Task: estimate the r²SCAN result for a Ga atom (bonded to 5 O; 2.81 Å from the defect) at interstitial H (charge +1; as a hydroxyl; nearest metals Ga at 2.4 Å, Ga at 2.5 Å, Ga at 2.6 Å, In at 2.8 Å and Ga at 2.8 Å) in amorphous In-Ga-O with In:Ga = 1:5 (remark: not checked against measurements; a learned potential made the glass; without the cell's charged background, about 0.2 eV higher per unit of positive charge; with the core hole its sign may differ).
Answer: ΔE_B(Ga 1s, initial state) with respect to the pristine-film Ga average 0.33 eV and initial-state Ga 1s core-level binding energy shift relative to the same atom in the defect-free structure 0.52 eV

Q: What does ωB97M-V/SMD//B3LYP-D4 give for the breaking of the Si-N bond by F⁻(aq) in silicon nitride modeled as the cluster SiF₃-N(SiH₃)₂ (1 further explicit water, etchant at 1 mol/L, associative path) (remark: this method missed its lab check; with so few waters the separated reactants lie too high, so the etchant seems too reactive)?
A: The Gibbs free energy of association of the separated reactants into the reactant complex at 25 °C is 30.2 kJ/mol, the relative Gibbs energy of intermediate 1 (adduct, 25 °C, separated reactants = 0) is -78.8 kJ/mol, the free energy of the second transition state (formation of the Si–O bond) relative to the isolated reactants at 25 °C is -50.2 kJ/mol, the G(INT2, adduct) − G(separated reactants) at 25 °C is -51.4 kJ/mol, the G_rel of the 3rd TS (H transfer, T = 25 °C, zero at separated reactants) is -5.5 kJ/mol and the ΔG(separated reactants → adduct IM3) at 25 °C is -69.4 kJ/mol.

Task: estimate the HSE06 on r²SCAN geometries result for amorphous Ga-Zn-O with Ga:Zn = 1:1 (defect-free) (remark: such values missed their lab check; a learned potential made the glass).
Answer: mean size of the quadrupole coupling C_Q of ⁶⁷Zn, highest of 8 quenched samples 24.0 MHz, 1σ configurational spread of the mean ⁶⁷Zn quadrupole coupling magnitude C_Q among 8 quenched configurations 1.2 MHz, mean size of the quadrupole coupling C_Q of ⁷¹Ga, mean over 8 quenched samples 16.4 MHz, gallium-71 mean absolute C_Q (min of 8 quenched samples) 14.5 MHz, gallium-71 mean absolute C_Q (max of 8 quenched samples) 17.5 MHz and 1σ quench-to-quench scatter of the mean absolute C_Q of ⁷¹Ga (8 quenched samples) 1.0 MHz

Q: What does transition-state theory on HSE06//r²SCAN+rVV10 with r²SCAN+rVV10's prefactor give for a single Ni adatom on Si(100)-(2×1), with one OH and one H on each dimer, and every OH on the same side of the row (remark: the same calculation in r2SCAN+rVV10 missed its lab check on barriers; it lies within the top layers, so is no ordinary adatom; the saddle lies beneath the surface)?
A: The jump rate per path along the easiest diffusion direction at 25 °C is 2.6 s⁻¹, the jump rate per path along the easiest diffusion direction at 100 °C is 750 s⁻¹, the jump rate per path along the easiest diffusion direction at 250 °C is 470000 s⁻¹ and the jump rate per path along the easiest diffusion direction at 400 °C is 1.7e+07 s⁻¹.

Task: estimate the HSE06 band edges on the r²SCAN+rVV10 line-up result for a hexagonal wurtzite Al₀.₆₇Sc₀.₃₃N(0001) slab between the Ti-terminated (111) surfaces of two TiN electrodes shorted together (8 cation planes thick, ordered alloy with zigzag chains of the rarer cation, rock-salt TiN strained to fit the film, single domain, with Al in place of the metal of the electrode's first plane at its top interface, polarized toward the top interface) (remark: this method missed its lab check; the electrode is strained by up to 5.6%).
Answer: conduction-band offset from the electrode Fermi level (P away from the interface) 1.01 eV, electron Schottky barrier height with polarization pointing toward the interface 1.98 eV, depth of the valence-band maximum below the electrode Fermi level (P away from the interface) 3.29 eV and depth of the valence-band maximum below the electrode Fermi level (P toward the interface) 2.31 eV

Task: estimate the HSE result for Bi substituting for Mo in free-standing monolayer 2H-MoSe₂ (remark: not checked against measurements).
Answer: formation energy when neutral (from solid Bi and bcc Mo) 5.65 eV

Q: What does r²SCAN+rVV10 give for initially bare Si₀.₅Ge₀.₅(100)-p(2×2) with buckled dimers after adsorption of 6.5 H per nm² (1.23 nm² cell) (remark: one random arrangement of the alloy; this method missed its lab check on level shifts)?
A: The HOMO level of the slab's upper half relative to vacuum is -5.04 eV and the LUMO level of the upper half of the slab relative to vacuum is -3.58 eV.

Task: estimate the DD-PBE0 on HSE06 geometries result for Be on B's site next to C on N's site in h-BN (space group P63/mmc) (at the measured lattice, charge 0, spin 1, about C2v symmetry, nucleus: B with 3 N at 1.44 to 1.45 Å, 3.74 Å from the atom with the most spin, mean of 2 alike) (remark: the ground state is unsure).
Answer: ¹¹B Fermi contact term A_iso 3.47 MHz, axial part b of the boron-11 hyperfine tensor (where A∥ = a + 2b) 0.97 MHz, e²qQ/h for ¹¹B 3.73 MHz and spin density integrated over the atom's Voronoi cell 0.008 electrons

Q: What does transition-state theory on r²SCAN+rVV10 give for one N2 molecule in Al₃O₃N glass (at one cell's bottleneck, in a ring of 6 Al, 1 N and 5 O atoms, centred 0.91 Å from the nearest atom of the undisturbed glass, closest contact N to Al 2.17 Å) (remark: not checked against measurements; a learned potential made the glass; bonds of the glass change; for the intact gas, which may also react with the glass; uncertain by an order of magnitude or more; a real film may be far more permeable)?
A: The decadic logarithm of the gas permeability coefficient in mol·m⁻¹·s⁻¹·Pa⁻¹ for that cell at infinite dilution and 25 °C is -99.9, the decadic logarithm of the gas permeability coefficient in mol·m⁻¹·s⁻¹·Pa⁻¹ for that cell at infinite dilution and 200 °C is -68.8 and the decadic logarithm of the gas permeability coefficient in mol·m⁻¹·s⁻¹·Pa⁻¹ for that cell at infinite dilution and 400 °C is -53.0.

Q: What does ωB97M-V/C-PCM//B3LYP-D4 give for the aqueous cleavage of the Si-H bond of Si(SiH3)2F-H (a cluster model of silicon) by NH2O⁻ (3 further explicit waters, etchant at 1 mol/L, an alternative to the lowest path found, associative path) (remark: this method missed its lab check; rough, as a constrained structure stands in for a saddle)?
A: The effective activation Gibbs energy at 25 °C (maximum rise above the lowest preceding minimum, reactants included) is 76.5 kJ/mol.

Task: estimate the r²SCAN with a full core hole result for an O atom (neighbours Ga at 1.89 Å (which has 5 O), Zn at 2.07 Å (3 O), Zn at 2.07 Å (4 O), Zn at 2.12 Å (5 O), Zn at 2.32 Å (4 O); 3.16 Å from the defect) at an O vacancy (charge 0; the missing O was bonded to 1 Ga and 3 Zn; nearest metals Zn at 1.2 Å, Ga at 1.9 Å, Zn at 2.3 Å, Zn at 2.6 Å and Zn at 3.6 Å) in amorphous mixed oxide of indium, gallium and zinc in the atomic proportions 2:1:2 (1 eV broadening, energy scale calibrated to ZnO's measured peak) (remark: such values missed their lab check; a learned potential made the glass).
Answer: leading-edge position of the O K-edge XAS at σ_abs = 0.25 Mb 532.50 eV, O K-edge XAS centroid (528–548 eV) 538.78 eV, O K-edge XAS peak position (1st of 2 peaks) 534.6 eV and O K-edge NEXAFS peak energy (2nd peak out of 2) 540.8 eV

Q: What does HSE give for interstitial Au in α-GeTe (space group R3m)?
A: The Au–Ge nearest-neighbour bond length for charge -1 is 2.43 Å.